DFT results

transition-state theory on RPBE//r²SCAN+rVV10 gives the reaction O-Si(nPr)Cl2* + H2O → O-SiCl2(OH)* + C3H8 (co-reactant's ligand exchange; following O-H* + Si(nPr)Cl3 → O-Si(nPr)Cl2* + HCl; the grafted Si is bonded to one O of the surface) on hydroxylated α-cristobalite SiO2(101) with 4.9 single silanols per nm² (1.63 nm² simulation cell) (remark: r2SCAN+rVV10 missed its lab check on barriers; a higher saddle may lie on the way) a common logarithm of the barrier-crossing frequency per free site, in s⁻¹, from the gas at 1 Torr and 100 °C of -26.2, a common logarithm of the barrier-crossing frequency per free site, in s⁻¹, from the gas at 1 Torr and 200 °C of -20.4, a common logarithm of the barrier-crossing frequency per free site, in s⁻¹, from the gas at 1 Torr and 300 °C of -16.7, a common logarithm of the barrier-crossing frequency per free site, in s⁻¹, from the gas at 1 Torr and 400 °C of -14.0, a common logarithm of the rate constant in s⁻¹ for the adsorbed reactant to cross the barrier at 100 °C of -20.8 and a common logarithm of the rate constant in s⁻¹ for the adsorbed reactant to cross the barrier at 200 °C of -14.0.
transition-state theory on rev-vdW-DF2//r²SCAN+rVV10 gives the reaction AsH3(g) + H* → AsH2* + H2(g) (exchange with a surface group; the two bonds swap partners) at a surface Ge atom next to Si on hydrogen-covered silicon (001) 2×1 surface (2.36 nm² simulation cell) (remark: not checked against measurements) a common logarithm of the barrier-crossing frequency per free site, in s⁻¹, from the gas at 1 Torr and 400 °C of -8.2, a common logarithm of the barrier-crossing frequency per free site, in s⁻¹, from the gas at 1 Torr and 600 °C of -5.5, a common logarithm of the barrier-crossing frequency per free site, in s⁻¹, from the gas at 1 Torr and 800 °C of -3.8 and a common logarithm of the barrier-crossing frequency per free site, in s⁻¹, from the gas at 1 Torr and 1000 °C of -2.6.
transition-state theory on HSE06-D3(BJ)//r²SCAN+rVV10 gives the reaction SnCl4(g) + H* → SnCl3* + HCl(g) (exchange with a surface group; the two bonds swap partners) at a surface Si atom on H-terminated Si(111) (computational cell spanning 1.15 nm^2) (remark: not checked against measurements; other bonds change too) a common logarithm of the reaction rate in s⁻¹ per open site under 1 Torr of reactant gas at 400 °C of -7.6, a common logarithm of the reaction rate in s⁻¹ per open site under 1 Torr of reactant gas at 600 °C of -5.3, a common logarithm of the reaction rate in s⁻¹ per open site under 1 Torr of reactant gas at 800 °C of -3.9, a common logarithm of the reaction rate in s⁻¹ per open site under 1 Torr of reactant gas at 1000 °C of -2.8, a lg(k/s⁻¹) for passage over the barrier from the adsorbed state at 400 °C of 0.2 and a lg(k/s⁻¹) for passage over the barrier from the adsorbed state at 600 °C of 3.1.
transition-state theory on HSE06-D3(BJ)//r²SCAN+rVV10 with a ωB97M-V cluster correction gives the etch step (*N)2(*NH)Si(SH) + H2O(g) → (*N)2(*NH)Si(OH) + H2S(g) (H2O replacing SH) on (0001) surface of β-Si3N4 terminated by NH2 (6.0 nm⁻²) and NH (6.0 nm⁻²) (lateral cell size: 1.50 nm²) (remark: r2SCAN+rVV10 missed its lab check on barriers; a higher saddle may lie on the way) a log10 of the elementary-step rate per free surface site in s⁻¹ from the gas at p = 1 Torr and T = 25 °C of -23.6, a log10 of the elementary-step rate per free surface site in s⁻¹ from the gas at p = 1 Torr and T = 250 °C of -12.7, a log10 of the elementary-step rate per free surface site in s⁻¹ from the gas at p = 1 Torr and T = 600 °C of -6.8, a log10 of the rate constant in s⁻¹ for passage from the adsorbed state through the TS at 25 °C of -19.3, a log10 of the rate constant in s⁻¹ for passage from the adsorbed state through the TS at 250 °C of -6.1 and a log10 of the rate constant in s⁻¹ for passage from the adsorbed state through the TS at 600 °C of 0.8.
transition-state theory on RPBE//r²SCAN+rVV10 predicts that the reaction GeH4(g) → GeH3* + H* (dissociative adsorption) at the two atoms of one dimer (bare Si and bare Si) on clean Si(001)-(2×1) surface with one P substituted just below the reaction site (2.36 nm² simulation cell) (remark: r2SCAN+rVV10 missed its lab check on barriers) has a common logarithm of the barrier-crossing frequency per free site, in s⁻¹, from the gas at 1 Torr and 400 °C of -0.6, a common logarithm of the barrier-crossing frequency per free site, in s⁻¹, from the gas at 1 Torr and 600 °C of 0.2, a common logarithm of the barrier-crossing frequency per free site, in s⁻¹, from the gas at 1 Torr and 800 °C of 0.8 and a common logarithm of the barrier-crossing frequency per free site, in s⁻¹, from the gas at 1 Torr and 1000 °C of 1.2.
transition-state theory on HSE06-D3(BJ)//r²SCAN+rVV10 with a ωB97M-V cluster correction predicts that the reaction AsH3(g) → AsH2* + H* (dissociative adsorption) at the two atoms of one dimer (bare Ge and bare Ge) on otherwise H-passivated Ge(001)-2×1 surface (2.56 nm² simulation cell) (remark: r2SCAN+rVV10 missed its lab check on barriers) has a common logarithm of the barrier-crossing frequency per free site, in s⁻¹, from the gas at 1 Torr and 300 °C of 0.9, a common logarithm of the barrier-crossing frequency per free site, in s⁻¹, from the gas at 1 Torr and 400 °C of 1.2, a common logarithm of the barrier-crossing frequency per free site, in s⁻¹, from the gas at 1 Torr and 500 °C of 1.4, a common logarithm of the rate constant in s⁻¹ for the adsorbed reactant to cross the barrier at 300 °C of 4.6, a common logarithm of the rate constant in s⁻¹ for the adsorbed reactant to cross the barrier at 400 °C of 5.8 and a common logarithm of the rate constant in s⁻¹ for the adsorbed reactant to cross the barrier at 500 °C of 6.6.
transition-state theory on ωB97M-V//r²SCAN+rVV10 predicts that the reaction GeH4(g) + H* → GeH3* + H2(g) (exchange with a surface group; the molecule's H atom bonds to the surface group's H atom, and the rest of the molecule stays on the surface) at a surface N adatom on H-covered GaN(0001)-2×2 with N adatoms (1.05 nm² cell) (remark: not checked against measurements) has a common logarithm of the barrier-crossing frequency per free site, in s⁻¹, from the gas at 1 Torr and 700 °C of -5.6, a common logarithm of the barrier-crossing frequency per free site, in s⁻¹, from the gas at 1 Torr and 900 °C of -4.1, a common logarithm of the barrier-crossing frequency per free site, in s⁻¹, from the gas at 1 Torr and 1100 °C of -3.0, a common logarithm of the rate constant in s⁻¹ for the adsorbed reactant to cross the barrier at 700 °C of 1.3 and a common logarithm of the rate constant in s⁻¹ for the adsorbed reactant to cross the barrier at 900 °C of 3.0.
transition-state theory on ωB97M-V//r²SCAN+rVV10 predicts that the reaction SiHCl3(g) → SiCl3* + H* (dissociative adsorption; SiCl3 goes to the C atom and H to the Si atom) at an atom of a step's edge and a top atom bonded to it (bare Si and bare C) on otherwise hydrogen-covered (000-1) face of 4H-SiC with bilayer steps (2.62 nm² simulation cell) (remark: r2SCAN+rVV10 missed its lab check on barriers) has a common logarithm of the barrier-crossing frequency per free site, in s⁻¹, from the gas at 1 Torr and 1100 °C of 2.4, a common logarithm of the barrier-crossing frequency per free site, in s⁻¹, from the gas at 1 Torr and 1350 °C of 2.3, a common logarithm of the barrier-crossing frequency per free site, in s⁻¹, from the gas at 1 Torr and 1600 °C of 2.3, a common logarithm of the rate constant in s⁻¹ for the adsorbed reactant to cross the barrier at 1100 °C of 11.1, a common logarithm of the rate constant in s⁻¹ for the adsorbed reactant to cross the barrier at 1350 °C of 11.3 and a common logarithm of the rate constant in s⁻¹ for the adsorbed reactant to cross the barrier at 1600 °C of 11.4.